Calculated properties

With r2SCAN+rVV10, we obtain for bilayer GaGeSe (remark: this method failed a lab check: work of separation) a work of separation of 0.252 J/m².

With r2SCAN+rVV10, we obtain for I4/mmm Ca4Bi2O(001) on Pnma SrIn2O4(001) a work of separation of 1.03 J/m², a shortest distance across of 2.31 Å and an interface dipole of 0.82 eV.